Computed values

We ran DFT-PBEsol on Y3RuAu2 [P4/mmm] and found that its product of resistivity and electron mean free path in the ab plane is 12.90 10⁻¹⁶ Ω m², its (ρλ)_c is 12.59 10⁻¹⁶ Ω m², its Poisson's ratio (Hill) is 0.334, its polycrystalline P-wave velocity is 3.983 km/s, its aggregate shear-wave velocity VS is 1.989 km/s and its Debye characteristic temperature from elastic data is 240.2 K.
We ran DFT-PBEsol on NbTaZr [I4mm] (in the unit cell of TiTaNb) and found that its product of resistivity and electron mean free path in the ab plane is 4.765 10⁻¹⁶ Ω m² and its (ρλ)_c is 6.754 10⁻¹⁶ Ω m².
We ran DFT-r2SCAN on NbHf2Sb [P4/mmm] and found that its product of resistivity and electron mean free path in the ab plane is 16.11 10⁻¹⁶ Ω m² and its (ρλ)_c is 11.88 10⁻¹⁶ Ω m².
When Ta2MoZn [P4/mmm] is calculated with DFT-PBEsol, the product of resistivity and electron mean free path in the ab plane is 19.08 10⁻¹⁶ Ω m², the (ρλ)_c is 16.82 10⁻¹⁶ Ω m², the Poisson's ratio (Hill) is 0.304, the polycrystalline P-wave velocity is 4.902 km/s, the aggregate shear-wave velocity VS is 2.602 km/s and the Debye characteristic temperature from elastic data is 343.4 K.
When SrNiCu2 [R-3m] is calculated with DFT-r2SCAN, the product of resistivity and electron mean free path in the ab plane is 11.27 10⁻¹⁶ Ω m² and the (ρλ)_c is 32.07 10⁻¹⁶ Ω m².
We ran DFT-PBEsol on ZnYBa [P4/mmm] and found that its product of resistivity and electron mean free path in the ab plane is 14.90 10⁻¹⁶ Ω m², its (ρλ)_c is 35.46 10⁻¹⁶ Ω m², its Poisson's ratio (Hill) is 0.234, its polycrystalline P-wave velocity is 3.269 km/s, its aggregate shear-wave velocity VS is 1.927 km/s and its Debye characteristic temperature from elastic data is 201.9 K.
We ran DFT-r2SCAN on CaNi3Zn2 [P6/mmm] (on the lattice of CaNi3Al2) and found that its product of resistivity and electron mean free path in the ab plane is 20.50 10⁻¹⁶ Ω m² and its (ρλ)_c is 6.867 10⁻¹⁶ Ω m².
When AgZn [R-3m] (in the unit cell of AuAg) is calculated with DFT (LDA), the product of resistivity and electron mean free path in the ab plane is 9.280 10⁻¹⁶ Ω m² and the (ρλ)_c is 8.859 10⁻¹⁶ Ω m².
When InCuPd2 [I4/mmm] is calculated with DFT-r2SCAN, the product of resistivity and electron mean free path in the ab plane is 14.18 10⁻¹⁶ Ω m² and the (ρλ)_c is 7.749 10⁻¹⁶ Ω m².
When rock salt zirconium nitride [Fm-3m] (uniaxial strain ∥ [111]: +3%) is calculated with AM05, the product of resistivity and electron mean free path in the ab plane is 6.898 10⁻¹⁶ Ω m², the (ρλ)_c is 6.992 10⁻¹⁶ Ω m², the elastic strain energy is 10.36 meV per atom and the uniaxial stress (tension positive) is 9.806 GPa.
When PtCaGeSi2 [I4mm] is calculated with DFT-PBEsol, the product of resistivity and electron mean free path in the ab plane is 17.54 10⁻¹⁶ Ω m², the (ρλ)_c is 21.15 10⁻¹⁶ Ω m², the Poisson's ratio (Hill) is 0.328, the polycrystalline P-wave velocity is 4.879 km/s, the aggregate shear-wave velocity VS is 2.468 km/s and the Debye characteristic temperature from elastic data is 313.6 K.
We ran DFT-PBEsol on CdSe [Fm-3m] (-2% biaxial strain in the (001) plane) and found that its product of resistivity and electron mean free path in the ab plane is 34.75 10⁻¹⁶ Ω m², its (ρλ)_c is 108.8 10⁻¹⁶ Ω m², its elastic strain energy is 7.731 meV per atom and its average in-plane stress (tensile positive) is -3.052 GPa.
When body-centered cubic potassium (+1% equibiaxial strain in (001)) is calculated with DFT (LDA), the product of resistivity and electron mean free path in the ab plane is 19.25 10⁻¹⁶ Ω m², the (ρλ)_c is 19.23 10⁻¹⁶ Ω m², the elastic strain energy is 0.348 meV per atom and the average in-plane stress (tensile positive) is 0.103 GPa.
When Rh2BaAs [R-3m] (in the unit cell of BaRh2Sb) is calculated with DFT-r2SCAN, the product of resistivity and electron mean free path in the ab plane is 19.65 10⁻¹⁶ Ω m².
When SnVTi2 [P4/mmm] (in the unit cell of Ti2TaSn) is calculated with DFT-PBEsol, the product of resistivity and electron mean free path in the ab plane is 14.65 10⁻¹⁶ Ω m² and the (ρλ)_c is 10.83 10⁻¹⁶ Ω m².
We ran DFT-PBEsol on HfGe [P63/mmc] (started as NiAs type) and found that its product of resistivity and electron mean free path in the ab plane is 24.16 10⁻¹⁶ Ω m², its (ρλ)_c is 19.98 10⁻¹⁶ Ω m² and its energy per atom referenced to the Fm-3m structure is 122.1 meV per atom.